## monoclinic (P21/c) HfO2 with La on 12.5% of the cation sites and compensating vacancies on 3.12% of the O sites, with the dopants clustered on neighbouring sites, Hf28La4O62 periodic cell, no epitaxial constraint, relaxed lattice
r2SCAN+rVV10 results
mean bond length of La: 2.391 Å
mean bond length of O: 2.135 Å

## m-phase HfO2 (P21/c) containing lanthanum at 6.25% and tantalum at 6.25% of all cations, +2% biaxial strain relative to the polar phase's (001) plane, lowest-energy orientation for this phase, one Hf28La2Ta2O64 SQS cell
r2SCAN+rVV10 results
mean bond length of La: 2.350 Å
mean bond length of Ta: 2.034 Å